Calculated properties

At the HSE06 level, YIn6 (space group P4/nbm) (remark: doubtful: it includes the strain energy of another functional's geometry) shows a formation energy from the elements of -0.21 eV per atom.

At the HISS level, a (10-10) slab of Mg3La3Ir2Au intermetallic (space group P-62m) (d_slab = 19.6 Å) shows a work function Φ of 2.43 eV.

According to MACE-MPA-0 (machine-learned potential), Al2PAs (space group P4/mmm) has a Voigt–Reuss–Hill shear modulus of 47.23 GPa, an aggregate Young's modulus Y (VRH) of 122.0 GPa, an elastic stiffness constant C11 of 157.2 GPa, an elastic stiffness constant C12 of 78.30 GPa, an elastic stiffness constant C13 of 57.05 GPa and an elastic stiffness constant C33 of 176.4 GPa.

At the HSE06 level, the (100) surface of ZrPd5Ag2 (space group I4/mmm) (8.1 Å film) shows a computed band gap Eg of 0.00 eV.

At the GAM level, a (100) slab of Au2Ag3Zn6 intermetallic (space group C2/m) (d_slab = 12.5 Å) shows a density of states within about 0.2 eV of the Fermi energy of 0.287 states/eV per atom.

According to HSE06, a neutral copper monovacancy in strontium copper silicide SrCuSi3 (space group I4mm) (supercell of 25 atoms) has a density of states within about 0.4 eV of the Fermi energy of 0.225 states/eV per atom.

At the LDA level, a (11-20) slab of titanium chromium carbide TiCrC (space group R3m) (d_slab = 5.9 Å) shows a work function Φ of 3.31 eV.

At the PBEsol+D3 level, In4AlGaP2Bi4 (space group C222) (remark: doubtful: it includes the strain energy of another functional's geometry) shows an energy of mixing ΔE_mix (reference states: In2GaPBi2 and In2AlPBi2, both in space group I-4m2) of 0.828 meV atom⁻¹.

According to SG4, a (100) slab of TaNb5W2 intermetallic (space group I4/mmm) (d_slab = 11.4 Å) has a work function Φ of 4.53 eV.

At the HSE06 level, neutral palladium on the copper site in Pt8PdCu2 intermetallic (space group P-1) (supercell of 33 atoms) shows a density of states within about 0.4 eV of the Fermi energy of 0.795 states/eV per atom.

According to HSE06, iridium on the silicon site (10-fold site) in niobium silicide Nb5Si3 (space group Fmmm) (1-in-12 replacement) has a density of states within about 0.4 eV of the Fermi energy of 0.335 states/eV per atom.

At the SevenNet-l3i5+D3(BJ) (machine-learned potential) level, a neutral P vacancy (site 4 of 4) in P (space group Amm2) (24-atom cell, from the pure elements) (remark: doubtful: it relaxed to a cell whose proportions differ from the given one's by over 8%) shows an energy of formation of 1.28 eV.

According to r2SCAN, neutral copper on the germanium site (site 1 of 3) in calcium copper aluminum germanide Ca2Cu3AlGe4 (space group P-4m2) (relative to the pure elements, supercell of 30 atoms) has an energy of formation of 0.35 eV.

At the r2SCAN level, a (100) slab of RhNiCu2 intermetallic (space group I-4m2) (d_slab = 3.6 Å) (remark: doubtful) shows a surface energy of 2.00 J/m^2.

At the r2SCAN+rVV10 level, Al substituting for Mn (site 2 of 2) in MnBi2S4 (space group P-1) (1 in 4) (remark: not the ground state; doubtful: the moment doesn't fit the electron count, so bands are partly filled on this k-mesh) shows a computed largest energy gap near the Fermi level of 0.998 eV and a computed E_gap (HOMO-LUMO) of 0.000 eV.

According to MS-B86bl, lead on the vanadium site in L12 Pd3V (1-in-8 replacement) (remark: not the ground state) has a density of states within about 0.4 eV of the Fermi energy of 0.840 states/eV per atom, a spin polarisation near the Fermi level of 58.39 %, a total spin magnetic moment of the cell of 8.957 Bohr magnetons and a maximum site-projected spin moment of 1.631 Bohr magnetons.